- MgAl2O4 spinel (Fd-3m): r2SCAN+rVV10 crystal density 3.60 g/cm3, energy above the convex hull of competing phases -33 meV per atom, cohesion energy 6.26 eV/atom [lab value: density = 3.6 g/cm³ (spinel, 296 K), cohesive energy = 6.101 eV per atom]